{"formula": "reaction RuO4(g) + 1/3 (CH3)3CNH2(g) → Ru(s) + 4/3 CO2(g) + 1/3 NH3(g) + 4/3 H2O(g)", "xc": "ωB97M(2) with measured sublimation enthalpies", "remark": "the same calculation in ωB97M-V missed its lab check", "enthalpy of reaction at 298 K [eV]": -5.79}
{"formula": "reaction RhCp(CO)2(g) → Rh(s) + 5/2 C2H2(g) + 2 CO(g)", "xc": "CCSD(T) with measured sublimation enthalpies", "enthalpy of reaction at 298 K [eV]": 5.28}
{"formula": "the reaction 3 Rh(CH2CHCH2)(CO)2(g) + 2 Si2H6(g) → Rh3Si4(s) + 3 CH3CHCH2(g) + 6 CO(g) + 9/2 H2(g)", "xc": "ωB97M-V with measured sublimation enthalpies and rev-vdW-DF2's formation energy of the solid", "remark": "this method missed its lab check", "enthalpy of reaction at 298 K [eV]": -7.26}
{"formula": "reaction Cu(P(CH3)3)(acac)(g) + 9/2 [AlH(CH3)2]2(g) → CuAl2(s) + AlH2(acac)(g) + 6 Al(CH3)3(g) + P(CH3)3(g) + 7/2 H2(g)", "case": "acac: acetylacetonate", "xc": "ωB97M-V with measured sublimation enthalpies and rev-vdW-DF2's formation energy of the solid", "remark": "this method missed its lab check", "enthalpy of reaction at 298 K [eV]": 0.77}